First-principles data

- infinite-layer CaCuO2, substitutional nickel on the copper site (Ni_Cu), 1 out of 8: DFT-r2SCAN (remark: doubtful: the cells may be in different spin or electronic states, so their differences needn't come from the stated change) substitution energy E_sub -0.5 eV
- PtAu4Ag in No. 65, neutral silver vacancy (V_Ag), 36 atoms per supercell, pure elements as reference: DFT-r2SCAN E_form 0.9 eV
- (110) Ti4Ru5Ge surface in No. 123, 8.6-Å-thick slab: DFT-HSE06 (remark: doubtful) DOS within ~0.2 eV of EF 0.377 states/eV per atom
- InGa3Al2N6 in P31m, (10-10) surface, 9.6 Å film: DFT-HSE06 electron affinity χ 3.6 eV